Computed values

| Compound | Space group | System | Method | Remark | Result |
|---|---|---|---|---|---|
| an O vacancy near the interface of SiO2 on Si0.5Ge0.5(001) strained to Si | - | 2.0 Å into the amorphous SiO2 from interface 1, total charge 0, reaction: Si-Si + HF → Si-F + H-Si | HSE06 hybrid DFT | one path at one site in one model; an end point may not be fully relaxed; not checked against measurements | energy of the reaction-path starting point relative to the neutral site and HF at infinite separation 0.00 eV |
| OH-terminated 4H-SiC(0001), one OH per outermost Si atom | - | ordered monolayer of the aminosilane C15H35NSi (O-H* + R-SiMe2(NMe2) → O-SiMe2R* + HNMe2, R = undecyl), 3.05 molecules per nm², 1 per cell | rev-vdW-DF2 | this kind of calculation missed its lab check; on the hexagonally stacked one of this polytype's two terraces; such changes were mostly too negative; the uncoated slab has two close forms, which differ in work function; the reference surface relaxed to a lower form | WF shift vs. uncoated substrate (flat-band vacuum-level step) -0.57 eV |
| AlH2(Me-amd) adsorbed on Al/Cu-terminated θ-CuAl2(101) | - | Me-amd: N,N'-dimethylacetamidinate | optB88-vdW//rev-vdW-DF2 | the same calculation in rev-vdW-DF2 missed its lab check | adsorption energy (negative values indicate binding) -1.62 eV; formation energy (reference phases: Al(s), CH₄(g), NH₃(g), H₂(g)) 2.21 eV |
| a free-standing (100) film of 6 cation layers cut from polar orthorhombic (Pca21) ZrO2 | - | polar axis c, 1×2 cell, bare, doped with 1 Ca for Zr and 1 O vacancy per 51 Å² cell, dopants in the middle layers | r2SCAN+rVV10 | not checked against measurements; the doped film is only metastable | average effective coordination number of Ca 5.7; ⟨d_bond⟩ of Ca 2.273 Å; mean QTAIM charge of Ca 1.58 e; d_min(Ca–V_O) 2.03 Å; average bond vector change in regions remote from the dopants 0.12 Å |
| α-aluminum(III) oxide | - | Ga_Al-N_O, charge 0, spin 1/2, about C1 symmetry, nucleus: O with 4 Al at 1.86 to 1.97 Å, 2.83 Å from the atom with the most spin | r2SCAN on HSE06 geometries | in a test radical the isotropic part was over 25% off the all-electron value | ¹⁷O isotropic hyperfine coupling constant -4.02 MHz; anisotropic part b of the ¹⁷O hyperfine interaction (A∥ = a_iso + 2b) -2.89 MHz |
| a-GaZnO (Ga:Zn = 1:2) | - | Zn atom (bonded to 4 O; 3.37 Å from the defect) at an O vacancy (charge 0; the missing O was bonded to 1 Ga and 3 Zn; nearest metals Zn at 1.4 Å, Ga at 1.7 Å, Zn at 1.9 Å, Zn at 2.4 Å and Zn at 3.4 Å) | r2SCAN meta-GGA | such values missed their lab check; a learned potential made the glass | nuclear quadrupole coupling constant C_Q of ⁶⁷Zn -13.4 MHz; η (EFG) 0.74 |
| reaction Ni(tmeda)Cl2* + Al(N(CH3)2)2* → Ni(tmeda)Cl* + Al(N(CH3)2)2Cl* on Al-terminated Ni2Al3(10-11) | - | tmeda: tetramethylethylenediamine | RPBE//rev-vdW-DF2 | - | Ea relative to separately adsorbed reactants 0.23 eV |
| zinc monoselenide (ZnSe) | F-43m | V_Se at the Se core of the 30° Shockley partial dislocation, Burgers vector 1/6⟨112⟩, line along ⟨110⟩, glide plane (111), lowest core structure found, one defect per 16.0 Å of line | r2SCAN meta-GGA | this method missed its lab check in Si | defect–dislocation interaction energy at defect charge q = 0, with attraction counted as positive 1.36 eV |
| monolayer GaSe on a polar monolayer of α-In2Se3-type In2Te3 | - | 2×2 on √3×√3 cells, rotated by 30°, the polar layer strained to fit, the polar layer's dipole away from GaSe, which lies on its sixfold side | HSE06 on r2SCAN+rVV10 geometries | not checked against measurements | calculated E_gap 1.33 eV |
| diamond (Fd-3m) with B on 3.12% of the C sites (5.5×10²¹ cm⁻³) | - | periodic array of neutral dopants, at the undoped r2SCAN lattice, no spin-orbit coupling | LAK on r2SCAN geometries | not checked against measurements | dopant scattering strength for holes 0.82 eV from the band edge at scattering vector 1.25 Å⁻¹, as rms matrix element times cell volume 58 eV Å³ |
| tetragonal germanium(IV) oxide | - | Rh_Ge, charge +1, spin 1, about D2h symmetry, nucleus: O with 3 Ge at 1.88 to 1.91 Å, 3.45 Å from the atom with the most spin, mean of 4 alike | r2SCAN on HSE06 geometries | in a test radical the isotropic part was over 25% off the all-electron value | ¹⁷O isotropic hyperfine coupling constant -2.10 MHz; anisotropic part b of the ¹⁷O hyperfine interaction (A∥ = a_iso + 2b) -0.57 MHz |
| a-InZnO (In:Zn = 2:1) | - | 11 O atoms (those within 4 Å of the defect) at interstitial H (charge -1; as H on metal; nearest metals Zn at 1.7 Å, In at 2.1 Å, In at 2.2 Å, In at 3.0 Å and In at 3.0 Å) | r2SCAN meta-GGA | not checked against measurements; a learned potential made the glass; usually not the lowest form at this charge; without the cell's charged background, about 0.2 eV higher per unit of positive charge | average defect-induced change in the initial-state O 1s binding energy of the same atoms -0.10 eV |
| wurtzite zinc monoxide | P6₃mc | As_O, charge -1 | r2SCAN + T-matrix | not checked against measurements; the defect's scattering is probably a little low; a charged defect's resonance can depend on the cell's size | frequency of the lowest phonon-scattering resonance, sharp or broad, determined from scattering phase shifts 2.1 THz |
| unsupported (10-10) film of hexagonal (P-3m1) La₂O₃, 4 cation layers thick | - | indexed on a 3.9 × 3.9 × 6.1 Å cell, 2×1 cell, with 2 H2O taken up on each face per 48 Å² cell | r2SCAN on r2SCAN+rVV10 geometries | not checked against measurements; sensitive to the arrangement of H | magnitude of the vacuum potential step across the slab 0.22 eV |
| bixbyite-phase Y₂O₃(111) after hydroxylation, with 3.1 OH/nm² in bridging positions | - | surface Y atom (bonded to 6 O, and to Cl of the adsorbate; 0.9 Å below the adsorbate-free surface's top heavy atom) beside reacted MoO2Cl2 (split into ClMoO2 (on O and Y) and Cl (on Y)), coverage 0.52 per nm² | HSE06 ΔSCF on r2SCAN+rVV10 geometries | its lab check passed, but had no case like this; its calibration, in a metal, may not carry over; other products may be lower; less sure for a transition metal in a compound | Y 3d5/2 binding energy (referenced to the vacuum level of the adsorbate-free surface, calibrated to one measured line) 160.58 eV |
| Ti(0001) slab with a single Zr-for-Ti substitution at 4.5 Å depth | - | - | r2SCAN+rVV10 on rescaled rev-vdW-DF2 geometries | the same calculation in rev-vdW-DF2 missed its lab check on pure metals; magnetic, but relaxed without spin | substitution energy of Zr for Ti relative to bulk Zr and bulk Ti 0.22 eV |